Calculated properties

| crystal | case | theory | remark | log10 of the fraction of impinging molecules that react at 250 °C |
|---|---|---|---|---|
| clean (100) surface of TiN | reaction [C6H6N]* + Mo(PhEt)2 → [C6H6N]Mo(PhEt)* + PhEt (Mo(PhEt)2 = bis(ethylbenzene)molybdenum) at a full inhibitor layer of aniline (bound by aniline → C6H6N* + ½ H2; 4.5 per nm²), less one molecule per cell,, 1.78 nm² cell, gas at 10 Pa | transition-state theory on optB88-vdW//r²SCAN+rVV10 | not checked against measurements; a higher saddle may lie on the way; a structure isn't fully relaxed; no saddle was found; the products lie above the transition state; with estimated vibrations | -10.5 |
| adsorbate-free amorphous Al2O3 | reaction Mo(PhEt)2 → Mo(PhEt)* + PhEt (Mo(PhEt)2 = bis(ethylbenzene)molybdenum), 1.11 nm² cell, gas at 10 Pa | transition-state theory on r²SCAN+rVV10 | this method missed its lab check on sticking probabilities; a lower path may exist; from a constrained structure, not a true saddle; one patch of a glass that a learned potential made; with estimated vibrations | -6.0 |
| amorphous SiO2 with 4.1 OH per nm² | reaction [C4H12NSi]* + Ru(cymene)(chd) → [C4H12NSi]Ru(cymene)* + chd (Ru(cymene)(chd) = (1,3-cyclohexadiene)(p-cymene)ruthenium) at a full inhibitor layer of bis(dimethylamino)dimethylsilane (bound by SiMe2(NMe2)2 + H* → SiC4H12N* + C2H7N; 2.1 per nm²), 1.45 nm² cell, gas at 10 Pa | transition-state theory on rev-vdW-DF2//r²SCAN+rVV10 | not checked against measurements; no saddle was found; one patch of a glass that a learned potential made; the products lie above the transition state; the slab has a lower form; with estimated vibrations | -26.8 |